With transition-state theory on r2SCAN+rVV10, we obtain for the reaction HfCp(NMe2)3 → Hf(C5H5)(NMe2)2* + NMe2* (HfCp(NMe2)3 = (cyclopentadienyl)tris(dimethylamido)hafnium) at a full inhibitor layer of trimethylamine (bound by NMe3 → C3H8N* + ½ H2; 3.2 per nm²), less one molecule per cell, on clean Ru(0001) (1.57 nm² cell, gas at 10 Pa) (remark: not checked against measurements; an unconfirmed saddle; the inhibitors move aside, over an unknown barrier; with estimated vibrations) a log10 of the prefactor of the reaction from the adsorbed state in s⁻¹ (250 °C) of 8.4 and a log10 of the rate constant of the reaction from the adsorbed state in s⁻¹ (250 °C) of -7.1.